Simulation summary

Ni2AgGe (nickel silver germanide) (space group Fm-3m) / RPBE / heat of formation: 0.03 eV per atom
Ta2AsP (space group Imm2), -2% biaxial strain in the (001) plane / vdW-DF-C09 / computed bandgap: 0.00 eV